Task: estimate the r2SCAN+rVV10 result for Mg8InBi6 (R-3).
Answer: plasma frequency 1.94 eV, root-mean-square Fermi velocity 3.85 ×10⁵ m/s, bulk resistivity × electron mean free path 53.8 ×10⁻¹⁶ Ω m², lowest plasma frequency ωp 1.44 eV, Drude plasma energy (maximum over directions) 2.14 eV and ρ0λ along the best axis 44.3 ×10⁻¹⁶ Ω m²

Q: What does DFT-r2SCAN give for Cr4GeSiC2 (P-6m2)?
A: The plasma frequency is 2.81 eV, the root-mean-square Fermi velocity is 2.32 ×10⁵ m/s, the bulk resistivity × electron mean free path is 16.9 ×10⁻¹⁶ Ω m², the lowest plasma frequency ωp is 2.23 eV, the Drude plasma energy (maximum over directions) is 3.06 eV and the ρ0λ along the best axis is 14.9 ×10⁻¹⁶ Ω m².

Q: What does DFT-r2SCAN give for Ni3Si (P6_3/mmc)?
A: The plasma frequency is 4.35 eV, the root-mean-square Fermi velocity is 3.99 ×10⁵ m/s, the bulk resistivity × electron mean free path is 11.2 ×10⁻¹⁶ Ω m², the lowest plasma frequency ωp is 3.45 eV, the Drude plasma energy (maximum over directions) is 5.73 eV and the ρ0λ along the best axis is 6.29 ×10⁻¹⁶ Ω m².

Task: estimate the DFT-r2SCAN result for CaLaCo2 (Amm2).
Answer: plasma frequency 1.55 eV, root-mean-square Fermi velocity 2.23 ×10⁵ m/s, bulk resistivity × electron mean free path 49.3 ×10⁻¹⁶ Ω m², lowest plasma frequency ωp 1.28 eV, Drude plasma energy (maximum over directions) 1.69 eV and ρ0λ along the best axis 40.6 ×10⁻¹⁶ Ω m²

Q: What does DFT-r2SCAN give for Y5Sc5Sn6 (Amm2)?
A: The plasma frequency is 1.67 eV, the root-mean-square Fermi velocity is 2.37 ×10⁵ m/s, the bulk resistivity × electron mean free path is 45.3 ×10⁻¹⁶ Ω m², the lowest plasma frequency ωp is 1.55 eV, the Drude plasma energy (maximum over directions) is 1.72 eV and the ρ0λ along the best axis is 39.4 ×10⁻¹⁶ Ω m².

Q: What does DFT-r2SCAN give for Ba6Sr2RhPt (Fm-3m)?
A: The plasma frequency is 2.45 eV, the root-mean-square Fermi velocity is 3.42 ×10⁵ m/s and the bulk resistivity × electron mean free path is 29.5 ×10⁻¹⁶ Ω m².

Q: What does DFT-r2SCAN give for ScWRu2 (P4/mmm)?
A: The plasma frequency is 4.07 eV, the root-mean-square Fermi velocity is 3.59 ×10⁵ m/s, the bulk resistivity × electron mean free path is 12.2 ×10⁻¹⁶ Ω m², the lowest plasma frequency ωp is 2.57 eV, the Drude plasma energy (maximum over directions) is 4.64 eV and the ρ0λ along the best axis is 9.85 ×10⁻¹⁶ Ω m².

Q: What does DFT-r2SCAN give for Zr4RhAg (P4/mmm)?
A: The plasma frequency is 3.57 eV, the root-mean-square Fermi velocity is 4.01 ×10⁵ m/s, the bulk resistivity × electron mean free path is 16.8 ×10⁻¹⁶ Ω m², the lowest plasma frequency ωp is 2.59 eV, the Drude plasma energy (maximum over directions) is 3.97 eV and the ρ0λ along the best axis is 13.5 ×10⁻¹⁶ Ω m².